[DFT (r2SCAN)] AgPbCdO4 in Imma: nearest neighbours (Ag–O) = 2.17 Å, nearest neighbours (Pb–O) = 2.19 Å, nearest neighbours (Cd–O) = 2.20 Å